First-principles data

double perovskite tricalcium tungstate by r²SCAN → lattice thermal conductivity along the a axis at 300 K from the Boltzmann transport equation with r2SCAN 2.81 W/mK, κL along b at 300 K (r2SCAN, phonon BTE) 2.62 W/mK, κph ∥ c (300 K, BTE, r2SCAN) 2.73 W/mK, mean free path above which phonons carry half of the heat at 300 K (Boltzmann transport, r²SCAN) 19.9 nm, directionally averaged lattice thermal conductivity κl at 300 K for a monoisotopic composition (Peierls–Boltzmann equation, r2SCAN) 2.75 W/mK, four-phonon contribution to the total scattering rate of heat-carrying phonons at 300 K (BTE, r2SCAN) 17.3 %